DFT results

- GaCu3 (Pm-3m): MACE-MPA-0 (machine-learned potential) E_form -0.10 eV/atom
- Co3Sn2O8 (P21/c): PBE+U E_form -1.55 eV/atom